Co$_3$Pd$_2$Pt$_3$ (space group No. 156); HSE03; calculated electronic band gap 0.00 eV
Mg2Ta2O7 (space group C2/m); HSE; calculated electronic band gap 5.57 eV
Ga2Se3 (space group R-3); r²SCAN; calculated electronic band gap 0.00 eV [experimental value: Ga2Se3 (β, Cc): band gap = 2.04 eV (77 K, indirect, electroabsorption)]
MoAu8 (space group I4/mmm), on the lattice of MoIr8; HSE; calculated electronic band gap 0.00 eV
MgLi$_2$PbS$_4$ (space group No. 121); r²SCAN; calculated electronic band gap 1.61 eV
C$_4$H$_6$N$_2$Se$_2$Ge (space group No. 59); HSE06+D3; calculated electronic band gap 4.28 eV
MoTlOCl$_4$ (space group No. 5); r²SCAN+rVV10; calculated electronic band gap 0.72 eV
YHfN$_2$ (space group No. 166); mBEEF; calculated electronic band gap 0.00 eV
Ti$_4$MnCo (space group No. 65); HISS+SOC; calculated electronic band gap 0.00 eV
Sn$_3$P$_2$Se$_6$ (space group No. 147), lattice fixed to that of Sn$_3$As$_2$Se$_6$; HSE; calculated electronic band gap 0.43 eV
Ge$_3$Se$_4$ (space group No. 12); GGA-PBEsol; calculated electronic band gap 0.00 eV
Ta$_3$NbW$_2$C$_3$ (space group No. 156); PBEsol+DMFT; calculated electronic band gap 0.00 eV
Ti2WMoCo8 (space group P3m1); AM05; calculated electronic band gap 0.00 eV
NaLiBeGeSe$_4$ (space group No. 82), +0.5% uniaxial strain parallel to [001]; r²SCAN; calculated electronic band gap 2.44 eV
PtZrMoSe$_6$ (space group No. 156); HSE; calculated electronic band gap 0.00 eV
Au$_2$MgSiS$_3$Se (space group No. 8); evGW0@r²SCAN; calculated electronic band gap 2.21 eV
NiPd$_3$InSb (space group No. 156); AM05; calculated electronic band gap 0.00 eV
Ag$_4$PbGeSe$_2$Te$_4$ (space group No. 8); HSE; calculated electronic band gap 0.00 eV
CsNa$_2$As (space group No. 166); HSEsol; calculated electronic band gap 0.66 eV
C$_3$H$_{20}$N$_4$Se$_{10}$ (space group No. 42); r²SCAN+D3(BJ); calculated electronic band gap 1.40 eV
NbW4Co5 (space group P4/mmm); r²SCAN+rVV10; calculated electronic band gap 0.00 eV
CaAgBi (space group No. 186), at 4 GPa; HSE; calculated electronic band gap 0.21 eV
MgHg$_7$S$_4$Se$_4$ (space group No. 156); r²SCANh; calculated electronic band gap 0.20 eV
PbSnBi$_2$ (space group No. 225); PBEsol+D3; calculated electronic band gap 0.00 eV
LaAgTiO4 (space group P4/nmm), at 12 GPa; B1WC; calculated electronic band gap 3.14 eV
PdAg2Te (space group Cmcm); r²SCAN; calculated electronic band gap 0.00 eV
PdSe (palladium(II) selenide) (space group No. 186); rVV10; calculated electronic band gap 0.00 eV [experimental value: PdSe (P42/m): band gap = 0.2 eV (thermal gap)]
C$_{14}$H$_{18}$Au$_2$Cl$_4$N$_2$ (space group No. 12); PBEsol+D3(BJ); calculated electronic band gap 1.48 eV
LiP$_3$O$_8$ (space group No. 12), lattice fixed to that of LiAs$_3$O$_8$; HSE; calculated electronic band gap 4.31 eV
Pb$_4$ZnSeTe$_4$ (space group No. 160); TASK; calculated electronic band gap 0.77 eV
Ti2SnSi3C6 (space group P1); HSEsol (remark: doubtful: this method may have relaxed the cell to another structure than the given one); calculated electronic band gap 0.67 eV
CsBe$_4$Sb$_3$ (space group No. 123), lattice fixed to that of CsBe$_4$As$_3$; r²SCAN; calculated electronic band gap 0.00 eV